## cristobalite-like germanium(IV) selenide in I4̄2d
r²SCAN results
elastic tensor component C33: 37.06 GPa
elastic tensor component C44: 22.17 GPa
Poisson's ratio from the Hill-averaged bulk and shear moduli: 0.230
longitudinal acoustic velocity (polycrystalline average): 2.856 km/s
polycrystalline shear wave velocity: 1.691 km/s
Debye temperature Θ_D from the average sound velocity: 183.3 K

## MoCrC₂ in P6̄m2
MACE-MPA-0 (machine-learned potential) results
bulk elastic modulus: 328 GPa

## C₁₄H₈O₂ in P2₁/c
r2SCAN0 results
computed energy band gap: 4.2 eV

## Hg₅MgS₆ in R32
PBEsol results
remark: doubtful: it relaxed to a cell whose proportions differ from the given one's by over 8%
bulk elastic modulus: 71 GPa